1. m-hafnium dioxide, Fe hopping between interstitial positions, path: the lowest for long-range travel within one plane, charge 0: r2SCAN meta-GGA (remark: the supercell may bias an open shell's anisotropy; not checked against measurements) lowest principal value of the saddle's elastic dipole less the ground state's orientation average (positive if it expands the crystal) -2.3 eV, middle principal value of the saddle's elastic dipole less the ground state's orientation average (positive if it expands the crystal) 16.8 eV, highest principal value of the saddle's elastic dipole less the ground state's orientation average (positive if it expands the crystal) 19.2 eV
2. C (space group Fd-3m), Cr migration by the interstitial mechanism, path: the lowest for long-range travel, charge 0: HSE06 hybrid DFT (remark: a rival form or path lies close; the same calculation in r2SCAN missed its lab check) lowest principal value of the saddle's elastic dipole less the ground state's orientation average (positive if it expands the crystal) -15.5 eV, middle principal value of the saddle's elastic dipole less the ground state's orientation average (positive if it expands the crystal) 9.0 eV, highest principal value of the saddle's elastic dipole less the ground state's orientation average (positive if it expands the crystal) 14.0 eV